crystal, symmetry, case, theory, V/N [Å³/atom]
Pb2TeS, R-3m, under biaxial strain of +3% in the (0001) plane, PET-OMat-S (machine-learned potential), 31.8